3C-SiC (F-43m)
functional: PET-OMat-S (machine-learned potential)
ΔE relative to R3m: -4.13 meV/atom